Computed values

According to a search for surface states (r2SCAN+rVV10), AgIn2SbTe2 in No. 119 (remark: a narrow gap among heavy atoms, without spin-orbit coupling) has a calculated band gap narrowing due to unoccupied surface states of 0.00 eV, a calculated extent of occupied surface states into the band gap of 0.00 eV and a calculated total extent of surface states into the band gap of 0.00 eV. According to a search for surface states (r2SCAN+rVV10), Cd3PCl3 in No. 164 (remark: may differ on a face or cut of like energy) has a calculated band gap narrowing due to unoccupied surface states of 0.00 eV, a calculated extent of occupied surface states into the band gap of 0.77 eV and a calculated total extent of surface states into the band gap of 0.77 eV. According to a search for surface states (r2SCAN+rVV10), MgTiN2 in No. 166 has a calculated band gap narrowing due to unoccupied surface states of 0.00 eV, a calculated extent of occupied surface states into the band gap of 0.00 eV and a calculated total extent of surface states into the band gap of 0.00 eV. According to a search for surface states (r2SCAN), tetragonal Sr2ZnMoO6 (remark: may differ on a face or cut of like energy) has a calculated band gap narrowing due to unoccupied surface states of 0.00 eV, a calculated extent of occupied surface states into the band gap of 0.47 eV and a calculated total extent of surface states into the band gap of 0.47 eV. At the a search for surface states (r2SCAN) level, c-BAs shows a calculated band gap narrowing due to unoccupied surface states of 0.90 eV, a calculated extent of occupied surface states into the band gap of 0.00 eV and a calculated total extent of surface states into the band gap of 0.90 eV. According to a search for surface states (r2SCAN), monoclinic AlNbO4 in C2/m (remark: may differ on a face or cut of like energy) has a calculated band gap narrowing due to unoccupied surface states of 0.00 eV, a calculated extent of occupied surface states into the band gap of 0.39 eV and a calculated total extent of surface states into the band gap of 0.39 eV. At the a search for surface states (r2SCAN+rVV10) level, Ba2YAlTe5 in No. 36 shows a calculated band gap narrowing due to unoccupied surface states of 0.00 eV, a calculated extent of occupied surface states into the band gap of 0.67 eV and a calculated total extent of surface states into the band gap of 0.67 eV. According to a search for surface states (r2SCAN), Ag2HgSnSe2S2 in No. 5 (remark: a narrow gap among heavy atoms, without spin-orbit coupling) has a calculated band gap narrowing due to unoccupied surface states of 0.00 eV, a calculated extent of occupied surface states into the band gap of 0.00 eV and a calculated total extent of surface states into the band gap of 0.00 eV. According to a search for surface states (r2SCAN), PbIn2S4 in No. 12 (remark: a narrow gap among heavy atoms, without spin-orbit coupling) has a calculated band gap narrowing due to unoccupied surface states of 0.00 eV, a calculated extent of occupied surface states into the band gap of 0.00 eV and a calculated total extent of surface states into the band gap of 0.00 eV. At the a search for surface states (r2SCAN+rVV10) level, ordered Cd0.5Zn0.5Te in No. 122 (remark: may differ on a face or cut of like energy) shows a calculated band gap narrowing due to unoccupied surface states of 0.00 eV, a calculated extent of occupied surface states into the band gap of 0.00 eV and a calculated total extent of surface states into the band gap of 0.00 eV. At the a search for surface states (r2SCAN) level, Cu2CdSnTe3S in No. 8 (remark: a learned potential puts a cut that couldn't be used 0.14 J/m² lower; a narrow gap among heavy atoms, without spin-orbit coupling) shows a calculated band gap narrowing due to unoccupied surface states of 0.00 eV and a calculated extent of occupied surface states into the band gap of 0.00 eV. According to a search for surface states (r2SCAN+rVV10), LuAgSe2 in P212121 (remark: may differ on a face or cut of like energy) has a calculated band gap narrowing due to unoccupied surface states of 0.00 eV, a calculated extent of occupied surface states into the band gap of 0.00 eV and a calculated total extent of surface states into the band gap of 0.00 eV. According to a search for surface states (r2SCAN), Bi3O4Cl in No. 15 has a calculated band gap narrowing due to unoccupied surface states of 0.00 eV, a calculated extent of occupied surface states into the band gap of 0.05 eV and a calculated total extent of surface states into the band gap of 0.05 eV. At the a search for surface states (r2SCAN+rVV10) level, Ba3Ag2S4 in No. 12 (remark: may differ on a face or cut of like energy) shows a calculated band gap narrowing due to unoccupied surface states of 0.00 eV, a calculated extent of occupied surface states into the band gap of 0.41 eV and a calculated total extent of surface states into the band gap of 0.41 eV. At the a search for surface states (r2SCAN) level, Zn2Ge2AsP3 in No. 5 (remark: may differ on a face or cut of like energy) shows a calculated band gap narrowing due to unoccupied surface states of 0.70 eV, a calculated extent of occupied surface states into the band gap of 0.00 eV and a calculated total extent of surface states into the band gap of 0.70 eV. At the a search for surface states (r2SCAN) level, Zn2GeO4 in No. 62 shows a calculated band gap narrowing due to unoccupied surface states of 0.00 eV, a calculated extent of occupied surface states into the band gap of 0.46 eV and a calculated total extent of surface states into the band gap of 0.46 eV. At the a search for surface states (r2SCAN+rVV10) level, Cu2In2Te3S in No. 5 (remark: may differ on a face or cut of like energy; a narrow gap among heavy atoms, without spin-orbit coupling) shows a calculated band gap narrowing due to unoccupied surface states of 0.00 eV, a calculated extent of occupied surface states into the band gap of 0.00 eV and a calculated total extent of surface states into the band gap of 0.00 eV. According to a search for surface states (r2SCAN), tetragonal BaWO4 has a calculated band gap narrowing due to unoccupied surface states of 0.01 eV, a calculated extent of occupied surface states into the band gap of 0.11 eV and a calculated total extent of surface states into the band gap of 0.13 eV. At the a search for surface states (r2SCAN) level, Ag2SiP2 in No. 122 (remark: may differ on a face or cut of like energy) shows a calculated band gap narrowing due to unoccupied surface states of 0.00 eV, a calculated extent of occupied surface states into the band gap of 0.00 eV and a calculated total extent of surface states into the band gap of 0.00 eV. According to a search for surface states (r2SCAN+rVV10), BaCu2Te2 in No. 62 (remark: may differ on a face or cut of like energy) has a calculated band gap narrowing due to unoccupied surface states of 0.00 eV, a calculated extent of occupied surface states into the band gap of 0.00 eV and a calculated total extent of surface states into the band gap of 0.00 eV. According to a search for surface states (r2SCAN), Ruddlesden-Popper Sr2TiO4 in I4/mmm has a calculated band gap narrowing due to unoccupied surface states of 0.11 eV, a calculated extent of occupied surface states into the band gap of 0.00 eV and a calculated total extent of surface states into the band gap of 0.11 eV. According to a search for surface states (r2SCAN), AgCuHgSiS4 in No. 82 has a calculated band gap narrowing due to unoccupied surface states of 0.00 eV, a calculated extent of occupied surface states into the band gap of 0.00 eV and a calculated total extent of surface states into the band gap of 0.00 eV. According to a search for surface states (r2SCAN), BiRhS in No. 198 (remark: a narrow gap among heavy atoms, without spin-orbit coupling) has a calculated band gap narrowing due to unoccupied surface states of 0.19 eV, a calculated extent of occupied surface states into the band gap of 0.19 eV and a calculated total extent of surface states into the band gap of 0.38 eV. According to a search for surface states (r2SCAN), LuGaO3 in No. 185 has a calculated band gap narrowing due to unoccupied surface states of 0.00 eV, a calculated extent of occupied surface states into the band gap of 0.15 eV and a calculated total extent of surface states into the band gap of 0.15 eV.